Calculated properties

PET-OMAD-S (machine-learned potential) run on LiCu3 (Pm-3m) finished: mean atomic volume = 11.4 Å3/atom